Calculations on a surface As atom (bonded to 2 Ga and In; 0.2 Å below the surface's top heavy atom; one of 3 alike) of bare In0.5Ga0.5As (110) substrate with r²SCAN ΔSCF on r²SCAN+rVV10 geometries (remark: its lab check passed, but had no case like this; the alloy is an ordered stand-in) yield a binding energy offset of the arsenic 3d5/2 photoemission peak from the substrate's own peak of -0.18 eV, an As 3d5/2 CLS in the initial-state approximation, relative to the substrate peak of -0.26 eV and a ΔBE_final(As 3d5/2) vs. substrate peak of 0.08 eV. Calculations on an As atom (bonded to 3 H, and to Hf of the surface) of intact adsorbed AsH3 on (-111)-oriented monoclinic HfO2 after surface hydroxylation (2.3 × 10¹⁴ terminal and 2.3 × 10¹⁴ bridging OH groups/cm²) (at a coverage of 0.76/nm²) with HSE06 ΔSCF on r²SCAN+rVV10 geometries (remark: not checked against measurements) yield a XPS chemical shift of As 3d5/2 vs. As bonded to 3 H in AsH3(g) of -0.74 eV. With HSE06 ΔSCF on r²SCAN+rVV10 geometries, we obtain for a surface As atom (bonded to S and 2 Ga; level with the surface's top heavy atom; one of 4 alike) of GaAs(100)-(2×2), ending in As-S pairs (remark: its lab check passed, but had no case like this) a binding energy offset of the arsenic 3d5/2 photoemission peak from the substrate's own peak of 0.42 eV. Calculations on an As atom (bonded to 3 O) of gaseous triethoxyarsine (As(OEt)3) (in the isolated-molecule limit) with RPBE ΔSCF on r²SCAN+rVV10 geometries (remark: its lab check passed, but lacked some of these elements) yield a XPS chemical shift of As 3d5/2 vs. As bonded to 3 H in AsH3(g) of 0.37 eV. Calculations on an As atom (bonded to 3 H, and to Ru of the surface) of intact adsorbed AsH3 on Ru(0001)-p(2×2)-O (θ = 1/4, hcp sites) (at a coverage of 0.99/nm²) with RPBE ΔSCF on r²SCAN+rVV10 geometries (remark: not checked against measurements; at best metastable, as a reacted form is lower) yield a XPS chemical shift of As 3d5/2 vs. As bonded to 3 H in AsH3(g) (adsorbate-free surface work function added) of -1.53 eV. Calculations on an As atom (bonded to 3 C) of gaseous triethylarsine (AsEt3) (in the isolated-molecule limit) with r²SCAN ΔSCF on r²SCAN+rVV10 geometries (remark: its lab check passed, but lacked some of these elements) yield a XPS chemical shift of As 3d5/2 vs. As bonded to 3 H in AsH3(g) of -1.72 eV, an initial-state term of ΔE_B(As 3d5/2) relative to As attached to 3 H in AsH3 gas of -0.75 eV and a final-state contribution to the As 3d5/2 core-level shift relative to As bonded to 3 H in gas-phase AsH3 of -0.97 eV. Calculations on an As atom (bonded to 3 H, and to Ni of the surface) of intact adsorbed AsH3 on bare NiAl (110) substrate (at a coverage of 1.08/nm²) with r²SCAN ΔSCF on r²SCAN+rVV10 geometries (remark: not checked against measurements; at best metastable, as a reacted form is lower) yield a XPS chemical shift of As 3d5/2 vs. As bonded to 3 H in AsH3(g) (adsorbate-free surface work function added) of -1.47 eV, an initial-state As 3d5/2 CLS vs As bonded to 3 H in AsH3(g), after adding Φ of the adsorbate-free surface of 1.86 eV and a core-hole screening part of ΔE_B(As 3d5/2) relative to As coordinated by 3 H in AsH3(g), with the adsorbate-free work function Φ added of -3.33 eV. With r²SCAN ΔSCF on r²SCAN+rVV10 geometries, we obtain for an As atom (bonded to 3 N) of gaseous tris(dimethylamino)arsine (As(NMe2)3) (in the isolated-molecule limit) (remark: its lab check passed, but lacked some of these elements) a XPS chemical shift of As 3d5/2 vs. As bonded to 3 H in AsH3(g) of -0.84 eV, an initial-state term of ΔE_B(As 3d5/2) relative to As attached to 3 H in AsH3 gas of 0.27 eV and a final-state contribution to the As 3d5/2 core-level shift relative to As bonded to 3 H in gas-phase AsH3 of -1.11 eV. With HSE06 ΔSCF on r²SCAN+rVV10 geometries, we obtain for an As atom (bonded to 3 Cl) of gaseous arsenic trichloride (AsCl3) (in the isolated-molecule limit) (remark: its lab check passed, but lacked some of these elements) a XPS chemical shift of As 3d5/2 vs. As bonded to 3 H in AsH3(g) of 2.66 eV. Calculations on an As atom (bonded to 3 Cu of the surface) of reacted AsCl3 (split into As (on Cu) and 3 × Cl (on Cu)) on clean (111) surface of copper (at a coverage of 1.14/nm²) with PBEsol ΔSCF on r²SCAN+rVV10 geometries (remark: not checked against measurements; other products may be lower) yield a XPS chemical shift of As 3d5/2 vs. As bonded to 3 Cl in AsCl3(g) (adsorbate-free surface work function added) of -6.16 eV.